* BaNiF₆ (R3̄): PBEsol (remark: doubtful) lattice constant c 14.20 Å
* TiVSi (P4/nmm), -1% uniaxial strain along [100]: r2SCAN lattice constant c 6.938 Å, density 4.885 g/cm³, mean distance to the nearest neighbour 2.536 Å, shortest distance from V to its first shell of neighbours 2.494 Å, longest distance from V to its first shell of neighbours 2.538 Å, mean transverse strain 0.554 %